Computed values

Compound & Symmetry & Functional & Result \\
\hline
Zn$_6$Rh & No. 65 & r2SCAN & formation energy from the elements -0.2 eV per atom \\
CdMgTe$_2$ & No. 122 & r²SCAN+rVV10 & energy separation between the two highest valence bands 0.00 eV \\
PuAgKSe$_3$ & No. 63 & r²SCAN+rVV10 & atomic volume 27 Å3/atom \\
Al$_6$Mn$_6$Hf & No. 44 & r2SCAN & G 84.9 GPa; modulus of elasticity 199 GPa; Poisson ratio 0.17; theoretical density 5.79 g/cm3; B 101 GPa; A$_U$ 0.16 \\